Computed values

Task: estimate the r2SCAN result for the (213̄1) surface of Ce₃Rh₄ (#148).
Answer: work function φ 2.60 eV

Q: What does r2SCAN+rVV10 give for BeCdSn2As4 (I-42m)?
A: The G is 35 GPa and the Young's modulus is 89 GPa.

Task: estimate the the study of a defect in DD-RSH-CAM (with r2SCAN+rVV10's lattice and size correction) result for Te on In's site in epsilon-InSe (P-6m2).
Answer: donor level below the CBM (DD-RSH-CAM) 0.91 eV, EA − E_VBM of the defect (DD-RSH-CAM) 0.55 eV and min(ET − EV, EC − ET) for the deepest defect level in DD-RSH-CAM 0.55 eV

Task: estimate the r2SCAN result for the fluorine interstitial (Fᵢ) in Nb₃Al₂C (#213).
Answer: binding energy for single-F insertion 1.10 eV, change in cell volume induced by one extra fluorine atom 8.9 Å^3 and total magnetic moment of the cell with one extra F atom relative to the pristine cell 0.00 Bohr magnetons

Task: estimate the r2SCAN result for GdMnGe (#129).
Answer: maximum on-site magnetic moment 7.31 Bohr magnetons, volume magnetization μ0M 1.49 T, magnitude of the spin polarisation P at the Fermi energy 6 % and min(E_non-FM) − EFM -117 meV per magnetic atom

Q: What does r2SCAN give for Pd₇Cu (#225)?
A: The compression modulus is 180 GPa.

Q: What does r2SCAN+rVV10 give for a neutral Cd vacancy in Cd4TeSeS2 (I-42m) (Cd-rich)?
A: The formation energy E_f is 3.29 eV.

Q: What does r2SCAN give for the (110) surface of Zr₂Ga₃ (#43)?
A: The surface energy per unit area is 1.77 J/m².

Q: What does the study of a defect (r2SCAN, against HSE06's band edges) give for a substitutional silver impurity at the tin site (AgSn) in TiSn₇O₁₆ (#71)?
A: The E_form (mid-gap Fermi level, growth conditions favoring the defect) is 3.52 eV.

Q: What does r2SCAN give for ScFe₆Al₆ (#71)?
A: The calculated VBM–CBM gap is 0.00 eV.

Q: What does HSE06 with spin-orbit coupling where it matters, at 300 K give for BaMg2Sb2 (P-3m1)?
A: The valence-band DOS effective mass md* from HSE06 is 0.40 m₀.

Q: What does r2SCAN+U give for Li₃FeO₃ (#62)?
A: The ΔEf is -1.96 eV atom⁻¹.

Q: What does r2SCAN give for the (101̄0) surface of hexagonal YInO₃ (#185)?
A: The surface energy per unit area is 1.23 J/m².

Q: What does r2SCAN+rVV10 give for MnAsSe₄ (#12)?
A: The volumetric mass density is 5.55 g/cc, the E_hull (compound itself excluded from the hull) is 46 meV atom⁻¹, the cohesive energy (E_coh) is 3.24 eV atom⁻¹ and the Fermi-level density of states is 0.25 per eV per atom.

Q: What does r2SCAN+U give for Mn₁₃Al₄Ge₂Sb₂O₂₈ (#12) (remark: the magnetic order is undecided)?
A: The total magnetic moment per atom is 0.10 μB per atom.

Q: What does r2SCAN give for Lu₄MnS₇ (#12)?
A: The volumetric mass density is 6.41 g/cc, the E_hull (compound itself excluded from the hull) is 55 meV atom⁻¹ and the cohesive energy (E_coh) is 5.51 eV atom⁻¹.